* Ti2NbVO8 (Immm): r²SCAN lattice constant a 5.969 Å, lattice constant b 6.541 Å, lattice constant c 6.582 Å
* FeSbTe (P21/c), (001) surface, 5.9 Å film: DFT-LDA (remark: doubtful: it includes the strain energy of another functional's geometry) surface energy 1.06 J/m2
* KBa2BiO (C2/m): HSE lattice constant a 5.425 Å, lattice constant c 5.336 Å, density 5.695 g/cm³, mean distance to the nearest neighbour 2.913 Å, mean distance from Bi to its 12 nearest neighbours 3.815 Å
* Pt2Sn3(10-11) (R-3c, rhombohedral), 11.1 Å film: MACE-MPA-0 (machine-learned potential) surface energy 0.80 J/m2
* Pd2Te3 (R-3): r²SCAN calculated band gap 0.00 eV
* ordered Sn0.75Si0.25STe (P1, triclinic): rev-vdW-DF2 median energy of the optical transitions 3.098 eV, energy of mixing from SiSTe and SnSTe in the P21/c structure -0.689 meV/atom, hole mass (harmonic mean over directions) 1.104 m_e
* Sc4Ru2GaSn (R-3m, rhombohedral): r²SCAN density of states within about 0.4 eV of the Fermi level 0.474 states/eV per atom
* ordered Zr0.5Ti0.5Pd3 (P63/mmc, hexagonal): r²SCAN density 10.49 g/cm³, mean distance to the nearest neighbour 2.790 Å, lattice constant a 5.581 Å, lattice constant c 9.124 Å, mean distance from Ti to its 12 nearest neighbours 2.791 Å, mean distance from Zr to its 12 nearest neighbours 2.792 Å
* Sc10Ge3Te3 (P31m, trigonal), aluminum substituting for germanium (Al_Ge), 1 in 9: PET-OMAD-S (machine-learned potential) substitution energy 1.23 eV
* Ba2AgO4(100) (I4/mmm, tetragonal), 10.3 Å film: HSE calculated band gap 0.00 eV
* GdSnO (P4/nmm, tetragonal), nitrogen substituting for oxygen (N_O), 1 in 8: HSE density of states within about 0.4 eV of the Fermi level 0.222 states/eV per atom, spin polarisation near the Fermi level 4.03 %, net spin moment of the cell 55.92 μB, largest spin moment on one atom 6.930 μB
* ordered AlSb0.75P0.25 (P-43m, cubic), neutral antisite phosphorus on the aluminum sublattice (P_Al), 32-atom cell: HSE calculated widest gap near the Fermi level 0.852 eV, calculated gap between filled and empty levels 0.852 eV
* Zr2ZnN (R-3m, rhombohedral): GGA-PBEsol density of states within about 0.2 eV of the Fermi level 0.587 states/eV per atom, mean Fermi velocity 3.400 10⁵ m/s, shear modulus (Hill average) 59.09 GPa, Young's modulus (Hill average) 154.7 GPa, elastic constant C11 268.1 GPa, elastic constant C12 66.06 GPa
* K2CdGeO4(100) (I-4, tetragonal), 14.7 Å film: r²SCAN+D3(BJ)-ATM surface energy 0.66 J/m2
* C11b Ti2Pd, silver substituting for titanium (Ag_Ti), 1 in 18: HSE density of states within about 0.4 eV of the Fermi level 0.595 states/eV per atom
* SrZnOTe(11-20) (P63mc, hexagonal), 10.4 Å film: N12 electron affinity 2.11 eV
* CaAg3Ga3(010) (P21/m, monoclinic), 6.5 Å film: HSE12s (remark: doubtful: it includes the strain energy of another functional's geometry) surface energy 0.76 J/m2
* CoPbO6At(11-20) (P312, trigonal), 5.2 Å film: HSE ionization energy 6.49 eV
* ZnAl5S8 (F-43m, cubic): r²SCAN (remark: doubtful) density of states within about 0.4 eV of the Fermi level 0.153 states/eV per atom
* In7Te (Fm-3m, cubic), neutral nitrogen interstitial (N_i), 32-atom cell, Te-rich: r²SCAN formation energy 1.29 eV
* TaPt2Se6 (P-3m1, trigonal), bismuth substituting for tantalum (Bi_Ta), 1 in 4: rVV10 density of states within about 0.4 eV of the Fermi level 0.284 states/eV per atom
* CdZn3Se2Te2 (P3m1), (11-20) surface, 10.5 Å film: r²SCAN+D3(BJ)-ATM surface energy 0.29 J/m2
* La2ZrScBiSb (Imm2): r²SCAN density of states within about 0.4 eV of the Fermi level 1.272 states/eV per atom, shear modulus (Hill average) 29.19 GPa, Young's modulus (Hill average) 76.32 GPa, energy of mixing from La2Sc2BiSb and La2Zr2BiSb in the I4mm structure 27.83 meV/atom, Poisson's ratio (Hill average) 0.307, longitudinal speed of sound in a polycrystal 3.862 km/s
* MnGaGe (P4/nmm, tetragonal), zinc substituting for manganese (Zn_Mn), 1 in 8: HSE density of states within about 0.4 eV of the Fermi level 0.288 states/eV per atom, spin polarisation near the Fermi level -3.98 %, net spin moment of the cell 27.11 μB, largest spin moment on one atom 4.130 μB
* Hf2VS4Te2, neutral sulfur-site vacancy (v_S) (next to 1 Hf and 2 V) in a sheet, 27-atom cell, from the pure elements: GGA-PBEsol (remark: doubtful) formation energy 1.93 eV
* LiLaAg2P2, (10-10) film, about 15 Å thick (on the ordered crystal's own axes), with In for the outermost Ag: HSE calculated band gap 0.00 eV
* Sc2Mn2SiGe (Pmn21): MACE-MPA-0 (machine-learned potential) (remark: not the ground state) transverse speed of sound in a polycrystal 3.256 km/s, elastic Debye temperature 424.3 K
* Ba2Mg2PbGe (Imma, orthorhombic): HSE12 calculated band gap 0.00 eV
* TiNb2Mo4Al (R-3m, rhombohedral): HSE (remark: doubtful: it includes the strain energy of another functional's geometry) formation energy -0.05 eV/atom
* ScHfP2(10-10) (R-3m, rhombohedral), 6.4 Å film: optB88-vdW work function 4.29 eV
* TiMo2, (110) film, about 11 Å thick, with Nb for the outermost Ti: HSE12s+SOC work function 4.59 eV
* RuSi7Ge8 (Cm, monoclinic), close pair: GFN1-xTB (tight binding) interaction energy of the pair (negative for attraction) -0.081 eV